DFT-r2SCAN gives Fr2CsScF6 in Fm-3m a K0 of 33 GPa.
DFT-r2SCAN gives the (130) Ti4N5 surface in I4/m a surface energy σ of 1.27 J/m^2.
r2SCAN+U predicts that NFO in Ima2 has an energy of the lowest non-ferromagnetic order relative to the ferromagnetic state of -183 meV per magnetic atom.
DFT-r2SCAN gives Na2OsF7 in C2/m a calculated minimum direct band gap of 1.14 eV.
r2SCAN+rVV10 gives the (110) KHgSn surface in C2/m a surface energy σ of 0.50 J/m^2.
DFT-HSE06 gives MgBO2F in Pca2_1 a calculated Eg of 7.87 eV.
DFT-r2SCAN predicts that eta-Ta2N3 has a net magnetization of 0.00 Bohr magnetons per atom.
DFT-r2SCAN predicts that CaCu3Co2Ge2O12 in Pn-3 has a formation energy per atom of -1.45 eV atom⁻¹.
PET-OMat, harmonic, on a structure that the potential relaxed and DFT didn't gives MgNiZrO4 in P2 a lowest zone-center optical phonon frequency (MLIP, imaginary shown as negative) of 50 1/cm, an ω_max(Γ) (MLIP, no LO-TO splitting) of 748 1/cm, a lowest cell-doubling zone-boundary phonon frequency (MLIP, imaginary modes shown as negative) of 26 1/cm, a frequency of the most unstable phonon mode with a machine-learned interatomic potential (negative, or 0 if all modes are stable) of 0 1/cm, a MLIP maximum phonon frequency of 748 1/cm and a first moment of the normalised phonon DOS from a machine-learned potential of 341 1/cm.
r2SCAN+rVV10 predicts that magnesium telluride in P4_2/mmc has a mass per unit volume of 3.87 g cm⁻³, an energy relative to competing phases of 243 meV per atom and an energy of cohesion of 2.95 eV atom⁻¹. In experiments on MgTe (phase not stated), the density is 3.86 g/cm³ (hexagonal) and the cohesive energy is 132 kcal/mol (four-coordinate structure).
DFT-r2SCAN predicts that LaCo4B in P6/mmm has a maximum magnetic moment on an individual atom of 1.97 μB and a saturation magnetization of 0.62 T. When it is measured, the saturation moment per atom is 0.533 μB (CeCo4B type).
DFT-r2SCAN predicts that Ti4V3N8 in R-3m has a K0 of 251 GPa.
r2SCAN+U predicts that Ac2FeAlO6 in P4/mbm has a shear modulus G of 107 GPa and an elastic modulus (E) of 271 GPa.
DFT-HSE06 gives In3Al5As8 in P-4 a net magnetization of 0.00 Bohr magnetons per atom.
DFT-r2SCAN gives Sc3Ga2 in Immm a mass per unit volume of 4.40 g cm⁻³, an energy relative to competing phases of 79 meV per atom, an energy of cohesion of 4.12 eV atom⁻¹ and a D(EF) of 0.48 per eV per atom.
r2SCAN+rVV10 gives Cu3VS3 in R-3 a cell volume per atom of 15.3 Å³/atom.